Calculated properties

triclinic AgCr2O6 (space group #2) was studied in r2SCAN+U, where its heat of formation equals -1.41 eV atom⁻¹.
Within r2SCAN+U, monoclinic AgMnP2O7 (space group #14) is found to have a shear modulus G of 34.6 GPa, a Young's modulus of elasticity of 90.4 GPa, a ν of 0.31, a mass per unit volume of 4.26 g/cm³, a modulus of hydrostatic compression of 75.9 GPa and a universal anisotropic index of 1.1.
triclinic CuP4O11 (space group #2) was studied in r2SCAN+U, where its mean Bader charge on copper atoms equals 1.44 e, its mean Bader charge on phosphorus atoms equals 3.88 e and its mean Bader charge on oxygen atoms equals -1.54 e.
triclinic Cs6Fe3Br14 (space group #1) was studied in r2SCAN+U+rVV10, where its mean Bader charge on cesium atoms equals 0.85 e, its mean Bader charge on iron atoms equals 1.37 e and its mean Bader charge on bromine atoms equals -0.66 e.
Within r²SCAN, hexagonal Zr3Fe2Zn3 (space group #189) is found to have a ratio of absorption cross-section to particle volume for a small sphere suspended in water at wavelengths of 400 to 700 nm of 15 μm²/μm³ and a ratio of absorption cross-section to particle volume for a small sphere suspended in water at wavelengths of 700 to 1350 nm of 4.3 μm²/μm³.
Within r2SCAN+U, rhombohedral MnOF (space group #166) is found to have a linear pressure coefficient of Eg of -2.7 meV/GPa, a computed change in band gap per unit volumetric strain of 0.39 eV, a computed slope of the minimum direct gap vs. ln(V/V0) of 0.41 eV, a d ln M/d ln V of 0.24 and a modulus of hydrostatic compression of 146 GPa.
Zr6P2O (space group C2/m) was studied in r²SCAN, where its 4d orbital population per Zr atom (occupied states) equals 3.1, its mean energy of the filled zirconium 4d states measured from the Fermi level equals -2.01 eV, its 3p orbital population per P atom (occupied states) equals 3.7, its mean energy of the filled phosphorus 3p states measured from the Fermi level equals -4.22 eV, its 2p orbital population per O atom (occupied states) equals 4.8 and its mean energy of the filled oxygen 2p states measured from the Fermi level equals -7.08 eV.
orthorhombic SrSn2Te3 (space group #71) was studied in HSE, where its computed E_gap equals 0.98 eV.
Within r²SCAN, Sc6Pd5Cu (space group Immm) is found to have a N_3d(EF) of Sc in states/(eV·Sc atom) of 0.74, a N_4d(EF) of Pd in states/(eV·Pd atom) of 0.20 and a N_3d(EF) of Cu in states/(eV·Cu atom) of 0.13.
monoclinic Ca3Ag8 (space group #12) was studied in r²SCAN, where its N_3d(EF) of Ca in states/(eV·Ca atom) equals 0.41 and its N_4d(EF) of Ag in states/(eV·Ag atom) equals 0.029.
Within r²SCAN, orthorhombic Zr3RuB7 (space group #63) is found to have a 4d orbital population per Zr atom (occupied states) of 2.9, a mean energy of the filled zirconium 4d states measured from the Fermi level of -3.41 eV, a 4d orbital population per Ru atom (occupied states) of 7.0, a mean energy of the filled ruthenium 4d states measured from the Fermi level of -3.92 eV, a 2p orbital population per B atom (occupied states) of 2.5 and a mean energy of the filled boron 2p states measured from the Fermi level of -5.00 eV.
Within r²SCAN, tetragonal Mg5Pt4Zn4 (space group #87) is found to have a mean Bader charge on magnesium atoms of 1.58 e, a mean Bader charge on platinum atoms of -2.22 e and a mean Bader charge on zinc atoms of 0.24 e.
tetragonal YbNi2Ge2 (space group #139) was studied in r²SCAN, where its plasma frequency equals 4.61 eV, its Fermi velocity vF (rms) equals 3.91 ×10⁵ m/s, its ρ0 × λ equals 9.41 ×10⁻¹⁶ Ω m², its minimum plasma energy ħω_p equals 4.42 eV, its maximum Drude plasma frequency equals 4.70 eV and its resistivity × MFP along the best axis equals 8.79 ×10⁻¹⁶ Ω m².
Within r2SCAN+U, cubic Li6MnBr8 (space group #225) is found to have an average on-site plus induced spin moment μs per Mn of 5 μ_B.
hexagonal Laves phase PuOs2 was studied in r²SCAN, where its ε1 at 633 nm equals -1.1 and its ε2 at 633 nm equals 34.
monoclinic YAsO3 (space group #11) was studied in r²SCAN (remark: elastically unstable), where its mass per unit volume equals 5.60 g/cm³.